[r²SCAN+rVV10] MgCd2Te3 [Imm2]: density = 5.12 g/cm3, E_hull (compound itself excluded from the hull) = 2 meV atom⁻¹, atomization energy per atom = 2.68 eV/atom